Within RPBE, the Σ99(557)[1-10] symmetric tilt GB in fcc Al (remark: the same calculation in r2SCAN missed its lab check) is found to have a σGB (grain boundary energy) of 0.397 J/m².

Within r2SCAN, the Σ33 (714)[11-2] symmetric tilt grain boundary in CsCl-type RuAl (remark: not checked against measurements) is found to have a grain boundary formation energy of 1.769 J/m² and a ΔV/A of 0.32 Å.

Within RPBE, the Σ7 (111) twist grain boundary in fluorite NiSi2 (remark: not checked against measurements) is found to have a σGB (grain boundary energy) of 0.689 J/m².

the Σ9 (114)[1-10] symmetric tilt grain boundary in rock-salt MgO was studied in r2SCAN (remark: not checked against measurements), where its σGB (grain boundary energy) equals 2.398 J/m² and its ΔV/A equals 1.32 Å.

Within PBEsol, the Σ21 (4-21)[11-2] symmetric tilt grain boundary in rock-salt ZrN (remark: not checked against measurements) is found to have a σGB (grain boundary energy) of 2.443 J/m².

the [001] symmetric tilt GB Σ13(320) of bcc-Ta was studied in PBEsol (remark: the same calculation in r2SCAN missed its lab check), where its σGB (grain boundary energy) equals 1.277 J/m².

the Σ29 (423)[11-2] symmetric tilt grain boundary in bcc W was studied in r2SCAN (remark: this method missed its lab check), where its σGB (grain boundary energy) equals 2.698 J/m² and its ΔV/A equals 0.27 Å.

the Σ17 (223)/[1-10] symmetric tilt GB in B1-TiC was studied in PBEsol (remark: not checked against measurements; a lower structure may exist), where its σGB (grain boundary energy) equals 1.911 J/m².